Computed values

* orthorhombic yttrium scandium phosphide YSc$_{3}$P$_{4}$ (Cmmm, orthorhombic): DFT-r2SCAN elastic stiffness C11 184 GPa, elastic stiffness C12 37.6 GPa, elastic stiffness C13 73.4 GPa, elastic stiffness C22 220 GPa, elastic stiffness C23 37.5 GPa, elastic stiffness C33 184 GPa
* ScGa6 (P4/nbm): DFT-r2SCAN N(E$_{F}$) 0.18 per eV per atom
* hexagonal Sc$_{2}$Al intermetallic (P6$_{3}$/mmc, hexagonal): DFT-r2SCAN perceptual lightness L* 73, colour parameter a* 3, b* value 3, chroma (C*$_{ab}$) 4
* orthorhombic cesium mercury scandium telluride CsHgScTe$_{3}$ (Cmcm, orthorhombic): r2SCAN+rVV10 cesium electric field gradient (V$_{zz}$) 5.13 ×10²¹ V/m², asymmetry parameter of the electric field gradient at Cs 0.08, magnitude of the Cs quadrupole coupling constant 0.426 MHz, highest nuclear quadrupole resonance frequency of cesium 0.091 MHz, scandium electric field gradient (V$_{zz}$) 2.39 ×10²¹ V/m², asymmetry parameter of the electric field gradient at Sc 0.20
* tetragonal barium ruthenium iridium silicide Ba$_{2}$RuIrSi$_{2}$ (P$\bar{4}$m2, tetragonal): r2SCAN+rVV10 reflectance dip wavelength 560 nm, reflectivity at the dip wavelength 28 %
* rhombohedral Rb$_{2}$ZrTe$_{3}$O$_{12}$ (R$\bar{3}$m, rhombohedral): r2SCAN shifted to the HSE06 gap photon energy at which the direct absorption coefficient reaches 1 μm⁻¹ 4.32 eV, calculated blueshift of the absorption onset from the bandgap 0.77 eV, photon energy at which the direct absorption coefficient reaches 10 μm⁻¹ 4.71 eV, absorption coefficient at 589 nm from direct transitions 0.00 per μm, photovoltaic efficiency limit of a 0.5 μm film from direct optical transitions 0.0 %
* CuGa5Te8 (C2): r2SCAN+SOC SO split-off energy 0.52 eV, hole-band spin splitting 0.00 meV, valence-band spin-splitting strength α$_{v}$ 0.19 eV Å, conduction-electron spin splitting 6 meV, coefficient α of the linear-in-k spin splitting in the conduction band 0.43 eV Å
* tetragonal Rb$_{2}$FeSbF$_{6}$ (I4/mmm, tetragonal): r2SCAN+U volume 18.6 Å^3/atom
* hexagonal Sc$_{3}$Ru$_{2}$PtGa$_{3}$ intermetallic (P$\bar{6}$2m, hexagonal): DFT-r2SCAN spectral reflectance R(λ) at 450 nm 58 %, spectral reflectance R(λ) at 550 nm 49 %, spectral reflectance R(λ) at 633 nm 46 %, spectral reflectance R(λ) at 650 nm 48 %
* orthorhombic Mg$_{6}$Pd$_{3}$Ga intermetallic (Cmc2$_{1}$, orthorhombic): DFT-r2SCAN Pd 4d partial density of states at the Fermi level per eV per Pd atom 0.11, Ga 4s partial density of states at the Fermi level per eV per Ga atom 0.056, Ga 4p partial density of states at the Fermi level per eV per Ga atom 0.57
* tetragonal YPdPt$_{2}$ intermetallic (P4/mmm, tetragonal): DFT-r2SCAN mean interband ε″ (800–2500 nm) 12
* double perovskite Sr$_{2}$CoNbO$_{6}$ (Fm$\bar{3}$m, cubic): r2SCAN+U conduction-band effective mass 0.62 m_e